DFT results

crystal & space group & functional & remark & result \\
\hline
Ga4SbPBi2 & I-4 & DFT-PBEsol & without LO-TO splitting & maximum zone-center phonon frequency (no LO-TO splitting) 327 cm^-1 \\
V-Sn compound VSn3 & #139 & SevenNet-0 (machine-learned potential) & - & atomic volume 23.6 Å³ per atom \\
MoVS2Se2 & #187 & r2SCAN+D3(BJ) & without LO-TO splitting & maximum zone-center phonon frequency (no LO-TO splitting) 429 cm^-1 \\
Cd-Sc-Zn compound Cd2ScZn & #216 & DFT-PBEsol & - & ΔEf -0.24 eV atom⁻¹ \\